## TiTa3N4 in Pm-3m
r²SCAN results
ΔR between polarizations at 633 nm: 0 points
imaginary part of the interband dielectric function averaged over 800–2500 nm: 9.7
volume-normalized absorption cross-section of a small spherical particle in water, averaged over λ = 700–1350 nm: 0.62 μm² per μm³
volume-normalized absorption cross-section of a small spherical particle in water, averaged over λ = 400–700 nm: 13.7 μm² per μm³

## BaTaO3 in Pm-3m
r²SCAN results
ΔR between polarizations at 633 nm: 0 points
imaginary part of the interband dielectric function averaged over 800–2500 nm: 0.2
volume-normalized absorption cross-section of a small spherical particle in water, averaged over λ = 700–1350 nm: 48.81 μm² per μm³
volume-normalized absorption cross-section of a small spherical particle in water, averaged over λ = 400–700 nm: 17.2 μm² per μm³

## Bi3CaO6 in No. 148
r²SCAN+rVV10 results
ΔR between polarizations at 633 nm: 5 points

## Ba2NaO in No. 67
r²SCAN results
ΔR between polarizations at 633 nm: 4 points

## K2Sb3S6 in C2/m, wavelength: 633, thickness: 10
r²SCAN+rVV10 results
ΔR between polarizations at 633 nm: 4 points

## P3Pd2Sr3 in No. 189
r²SCAN results
ΔR between polarizations at 633 nm: 10 points
imaginary part of the interband dielectric function averaged over 800–2500 nm: 14.7
volume-normalized absorption cross-section of a small spherical particle in water, averaged over λ = 700–1350 nm: 11.7 μm² per μm³
volume-normalized absorption cross-section of a small spherical particle in water, averaged over λ = 400–700 nm: 18.0 μm² per μm³

## In3Se4 in P-43m
r²SCAN+rVV10 results
ΔR between polarizations at 633 nm: 0 points
imaginary part of the interband dielectric function averaged over 800–2500 nm: 0.6
volume-normalized absorption cross-section of a small spherical particle in water, averaged over λ = 700–1350 nm: 16.0 μm² per μm³
volume-normalized absorption cross-section of a small spherical particle in water, averaged over λ = 400–700 nm: 2.4 μm² per μm³

## MgN6Zr5 in No. 12
r²SCAN+rVV10 results
ΔR between polarizations at 633 nm: 9 points